W substituting for Ni at the Σ3 (112)[1-10] symmetric tilt grain boundary in NiAl with the CsCl structure, one segregated atom for every 0.80 nm² of boundary / r²SCAN (remark: not checked against measurements) / Rice-Wang ΔW_sep per solute, most favorable free-surface site on either side of the fracture (< 0 embrittling): 0.10 eV / change in work of separation per unit area (solute at its most stable site on either fracture surface): 0.02 J m⁻² / energy to transfer the solute from a substitutional site in bulk NiAl to its most stable site on either fracture surface: -0.50 eV
C at the Σ11 (332) symmetric tilt grain boundary about [1-10] in bcc Mo, one segregated atom for every 0.93 nm² of boundary / PBEsol (remark: only its sign in r2SCAN was checked against measurements) / free-surface minus interface segregation energy per solute atom (Rice-Wang, negative = embrittling), with the solute at its as-cleaved surface site: 0.87 eV
N incorporated interstitially at the interface of a commensurate heterostructure of tetragonal MoSi₂(110) and Ta-terminated WC-type TaN(0001), solute coverage 1 atom per 0.71 nm², 4:9 coincidence cell, 0.1° rotation, TaN strained 2.8% and 2.5% / PBEsol (remark: the same calculation in r2SCAN missed its lab check; an idealized interface, with no sites tried inside the TaN; the conductor would break within itself first) / Rice-Wang ΔW_sep per solute, solute retained on the cleaved TaN surface (< 0 embrittling): -1.36 eV
sulfur at the coincidence-lattice interface of rhodium (111) with the titanium-terminated (111) face of TiN, solute coverage 1 atom per 1.00 nm², 16:13 coincidence cell, 13.9° rotation, TiN strained -0.4% and -0.4% / PBEsol (remark: the same calculation in r2SCAN missed its lab check; an idealized interface, with no sites tried inside the TiN; the conductor would break within itself first) / Rice-Wang ΔW_sep per solute, solute retained on the cleaved TiN surface (< 0 embrittling): -3.60 eV
S substituting for Ni at the coincidence interface of Si-terminated NiSi2(111) with Ti-terminated TiN(111), one solute atom per 0.88 nm², matched at 7:12 surface cells, rotated by 10.9°, TiN strained by -2.8% and -2.8% / RPBE (remark: the same calculation in r2SCAN missed its lab check; an idealized interface, with no sites tried inside the TiN; the conductor would break within itself first) / Rice-Wang ΔW_sep per solute, solute retained on the cleaved TiN surface (< 0 embrittling): -2.83 eV
F at the Σ5 (001) twist grain boundary in fcc Ir, one segregated atom for every 0.74 nm² of boundary / RPBE (remark: only its sign in r2SCAN was checked against measurements) / free-surface minus interface segregation energy per solute atom (Rice-Wang, negative = embrittling), with the solute at its as-cleaved surface site: -2.67 eV
Ag at the coincidence interface of Cu(111) with Ru(0001), one solute atom per 0.72 nm², matched at 13:12 surface cells, rotated by 16.1°, Ru strained by -2.7% and -2.7% / PBEsol (remark: the same calculation in r2SCAN missed its lab check; an idealized interface, with no sites tried inside the Ru; the conductor would break within itself first) / free-surface minus interface segregation energy per solute atom (Rice-Wang, negative = embrittling), with the solute on the Ru fracture surface: -0.17 eV
interstitial O at the coincidence interface of tetragonal WSi2(110) with Si-terminated 3C-SiC(111), one solute atom per 0.71 nm², matched at 4:9 surface cells, rotated by 0.2°, SiC strained by -1.7% and -2.5% / PBEsol (remark: the same calculation in r2SCAN missed its lab check; an idealized interface, with no sites tried inside the SiC) / Rice-Wang ΔW_sep per solute, solute retained on the cleaved WSi₂ surface (< 0 embrittling): -0.45 eV
interstitial carbon at the coincidence-lattice interface between Si-terminated NiSi₂(111) and Si-terminated 3C-SiC(111), solute coverage 1 atom per 1.13 nm², 9:13 coincidence cell, 13.9° rotation, SiC strained 2.9% and 2.9% / r²SCAN (remark: this method missed its lab check; an idealized interface, with no sites tried inside the SiC; the conductor would break within itself first; includes a transfer of charge that parted faces wouldn't have) / Rice-Wang ΔW_sep per solute, solute retained on the cleaved SiC surface (< 0 embrittling): -0.62 eV / change in Griffith work of interfacial separation due to the solute, per unit area, solute on the SiC free surface after cleavage: -0.09 J m⁻²
S substitutional for Al at the θ-CuAl₂ (211) twin boundary, one segregated atom for every 0.74 nm² of boundary / RPBE (remark: not checked against measurements) / free-surface minus interface segregation energy per solute atom (Rice-Wang, negative = embrittling), with the solute at its as-cleaved surface site: -1.09 eV
zinc at the Σ13 (320)[001] symmetric tilt boundary of face-centered cubic Cu, one segregated atom for every 0.69 nm² of boundary / RPBE (remark: only its sign in r2SCAN was checked against measurements) / free-surface minus interface segregation energy per solute atom (Rice-Wang, negative = embrittling), with the solute at its as-cleaved surface site: -0.09 eV
Si substituting for Al at the Σ3 (112)[1-10] symmetric tilt grain boundary in IrAl with the CsCl structure, one segregated atom for every 0.88 nm² of boundary / r²SCAN (remark: not checked against measurements) / Rice-Wang ΔW_sep per solute, most favorable free-surface site on either side of the fracture (< 0 embrittling): -0.98 eV / change in work of separation per unit area (solute at its most stable site on either fracture surface): -0.18 J m⁻² / energy to transfer the solute from a substitutional site in bulk IrAl to its most stable site on either fracture surface: -1.47 eV